Computed values

When Se on Si's site next to a vacancy of Si in diamond cubic Si (Fd-3m) (net spin 1 μB at charge +1 and 2 μB at charge 0) is calculated with DD-r²SCAN (remark: the spin is unsure), the mass-weighted displacement ΔQ between the charge states (+1/0) is 3.35 amu^½ Å and the largest displacement of an atom between the charge states (+1/0) is 0.27 Å.
When Sc on Si's site in 4H-SiC (P63mc) (on the quasi-cubic site of Si, net spin 1 μB at charge 0 and 0 μB at charge -1) is calculated with DD-r²SCAN, the mass-weighted displacement ΔQ between the charge states (0/-1) is 1.09 amu^½ Å and the largest displacement of an atom between the charge states (0/-1) is 0.14 Å.
We ran HISS on Rhᵢ in m-hafnium oxide (M_tot = 0 μ_B at q = +1, M_tot = 1 μ_B at q = 0) (remark: one charge is never the lowest (negative U)) and found that its mass-weighted displacement ΔQ between the charge states (+1/0) is 4.86 amu^½ Å and its largest displacement of an atom between the charge states (+1/0) is 0.38 Å.
We ran hybrid DFT (HSE06) on Mn_{Si} in beta-silicon nitride (P6₃/m, No. 176) (M_tot = 2 μ_B at q = +1, M_tot = 3 μ_B at q = 0) and found that its mass-weighted displacement ΔQ between the charge states (+1/0) is 1.11 amu^½ Å and its largest displacement of an atom between the charge states (+1/0) is 0.11 Å.